Computed values

1. monoclinic In5P4Sb (Cm, No. 8), +3% uniaxial strain along [100], other dimensions held: r2SCAN meta-GGA mean nearest-neighbour (NN) spacing 2.609 Å, shortest P nearest-neighbour distance 2.580 Å, maximum distance from P to its first-shell neighbors 2.634 Å
2. tetragonal TiTa2N (P4/nmm, No. 129), on the lattice of TiV2N: r2SCAN meta-GGA mean nearest-neighbour (NN) spacing 2.078 Å, average Ta-site bond length (first coordination sphere) 2.712 Å
3. tetragonal NiGe (P4/nmm, No. 129), on the lattice of NiSi: r2SCAN meta-GGA mean nearest-neighbour (NN) spacing 2.286 Å, ⟨d_NN⟩ (Ge site, 10-fold coordination) 2.485 Å
4. ZrNi2Si2 (I4/mmm), on the lattice of TaNi2Si2: r2SCAN meta-GGA mean nearest-neighbour (NN) spacing 2.335 Å, ⟨d_NN⟩ (Zr site, 16-fold coordination) 2.915 Å
5. Ta2CO (P3m1), on the lattice of Ta2CN: r2SCAN meta-GGA mean nearest-neighbour (NN) spacing 1.992 Å, ⟨d_NN⟩ (O site, 4-fold coordination) 2.180 Å
6. trigonal Cs4Sn3PbSb4 (P3m1, No. 156), -2.4% biaxial strain in the (10-10) plane, other dimensions held: HSE06 hybrid DFT mean nearest-neighbour (NN) spacing 3.178 Å, shortest Pb nearest-neighbour distance 2.970 Å, maximum distance from Pb to its first-shell neighbors 3.000 Å
7. tetragonal RuPt (P4/mmm, No. 123), +5.4% shear strain between [100] and [001]: r2SCAN meta-GGA mean nearest-neighbour (NN) spacing 2.684 Å, shortest Pt nearest-neighbour distance 2.684 Å, maximum distance from Pt to its first-shell neighbors 2.788 Å
8. V2W (I4/mmm), on the lattice of Nb2W: r2SCAN meta-GGA mean nearest-neighbour (NN) spacing 2.779 Å, ⟨d_NN⟩ (V site, 14-fold coordination) 3.011 Å
9. monoclinic Sr6S5Te (C2/m, No. 12), on the lattice of Ba6S5Te: HSE06 hybrid DFT mean nearest-neighbour (NN) spacing 3.147 Å, ⟨d_NN⟩ (Sr site, 6-fold coordination) 3.262 Å
10. trigonal TiSnTe4 (P3m1, No. 156), on the lattice of ZrSnTe4: r2SCAN+D3(BJ) mean nearest-neighbour (NN) spacing 2.880 Å, ⟨d_NN⟩ (Ti site, 6-fold coordination) 2.828 Å
11. wurtzite ZnS (P63mc), -2.4% uniaxial strain along [11-20], other dimensions held: r2SCAN meta-GGA mean nearest-neighbour (NN) spacing 2.313 Å, shortest Zn nearest-neighbour distance 2.313 Å, maximum distance from Zn to its first-shell neighbors 2.320 Å
12. orthorhombic Ca2ZnNi2 (Immm, No. 71), +1.6% biaxial strain in the (100) plane, other dimensions held: r2SCAN meta-GGA mean nearest-neighbour (NN) spacing 2.679 Å, shortest Zn nearest-neighbour distance 2.466 Å, maximum distance from Zn to its first-shell neighbors 2.466 Å